Calculated properties

rhombohedral In3Ga2AsSb4 (R3m), -1.6% (0001) biaxial strain by MACE-MPA-0 (machine-learned potential) → ΔE vs. the undeformed cell 4.928 meV/atom, mean in-plane stress (negative in compression) -1.532 GPa
Si2GeSn (P3m1) by GGA-PBE → cell volume per atom 25.2 Å^3/atom
cubic perovskite GeTiO3 by GGA-PBEsol (remark: without LO-TO splitting) → maximum zone-center phonon frequency (no LO-TO splitting) 584 cm-1
cubic ScTe (Fm-3m), in the unit cell of ScSe by GGA-PBEsol (remark: without LO-TO splitting) → maximum zone-center phonon frequency (no LO-TO splitting) 313 cm-1
tetragonal RuAl2 (I4/mmm) by GGA-PBEsol → lowest optical phonon frequency at Γ (imaginary shown as negative) 258.3 cm-1
rhombohedral LiInTe2 (R3m), -1% (0001) biaxial strain by GGA-PBE → cell volume per atom 33.7 Å^3/atom
C15 ScAl2 (Fd-3m) by r²SCAN (remark: without LO-TO splitting) → maximum zone-center phonon frequency (no LO-TO splitting) 474 cm-1
orthorhombic CoNi4Si10 (Immm) by GGA-PBEsol → bulk modulus K 163 GPa
triclinic AlNbO4 (P-1) by r²SCAN (remark: without LO-TO splitting) → maximum zone-center phonon frequency (no LO-TO splitting) 977 cm-1
perovskite CaMnO3 (Pnma), (110)-layered antiferromagnetic order by r²SCAN → magnetic moment 0.00 Bohr magnetons per atom
tetragonal Ge5C (I-4m2) by GGA-PBE → cell volume per atom 19.8 Å^3/atom
YSc3AlInN6 (Pmm2), +1.6% uniaxial strain along [100] by DFT-LDA → theoretical VBM–CBM gap 0.71 eV